Simulation summary

| Compound | Space group | System | measured | Functional | Result |
|---|---|---|---|---|---|
| N<sub>40</sub>Si<sub>8</sub>Ta<sub>27</sub>WZn | R3m | - | - | r2SCAN | calculated density 11.80 g/cc; energy relative to competing phases 71 meV/atom; cohesion energy 7.12 eV/atom |
| Cu<sub>3</sub>SeTe<sub>3</sub>V | R3m | - | - | r2SCAN | calculated density 5.56 g/cc; energy relative to competing phases 495 meV/atom; cohesion energy 3.09 eV/atom; density of states at the Fermi energy 0.10 per eV per atom |
| BaCsGe<sub>4</sub>Sr<sub>2</sub> | Pmmn | - | - | r2SCAN | calculated density 4.70 g/cc; energy relative to competing phases 56 meV/atom; cohesion energy 3.29 eV/atom; density of states at the Fermi energy 0.43 per eV per atom |
| Co2Ge | Pnma | - | Co2Ge (hexagonal, P63/mmc): density = 8.91 g/cm³ | r2SCAN | calculated density 9.30 g/cc; energy relative to competing phases 81 meV/atom; cohesion energy 4.43 eV/atom; density of states at the Fermi energy 0.58 per eV per atom |
| NiRh<sub>3</sub> | Pm-3m | - | - | r2SCAN | calculated density 11.61 g/cc; cohesion energy 5.22 eV/atom; density of states at the Fermi energy 0.945 per eV per atom |
| TmTaO4 | P2/c | - | - | HSE06 | calculated density 9.61 g/cc; energy relative to competing phases -61 meV/atom |
| CPtV<sub>2</sub> | P6<sub>3</sub>/mmc | without spin polarization | - | r2SCAN | calculated density 10.96 g/cc; cohesion energy 6.30 eV/atom; density of states at the Fermi energy 0.564 per eV per atom |
| F<sub>8</sub>TaTl | P-1 | - | - | r2SCAN+rVV10 | calculated density 5.24 g/cc; cohesion energy 4.65 eV/atom |
| CoAl<sub>2</sub>O<sub>4</sub> (cobalt aluminate) | Fd-3m | - | density = 4.5 g/cm³ (spinel, X-ray density) | r2SCAN+U+rVV10 | calculated density 4.44 g/cc; energy relative to competing phases -46 meV/atom |
| KZr10O2N9 | R3m | - | - | r2SCAN | calculated density 6.72 g/cc; energy relative to competing phases 21 meV/atom; cohesion energy 6.92 eV/atom; density of states at the Fermi energy 0.19 per eV per atom |
| Al<sub>12</sub>Ti | Cmmm | - | - | r2SCAN | calculated density 3.00 g/cc; energy relative to competing phases 16 meV/atom; cohesion energy 3.80 eV/atom; density of states at the Fermi energy 0.41 per eV per atom |
| BiNaSc | I4/mmm | - | - | r2SCAN+rVV10 | calculated density 5.35 g/cc; energy relative to competing phases 105 meV/atom; cohesion energy 3.17 eV/atom; density of states at the Fermi energy 0.41 per eV per atom |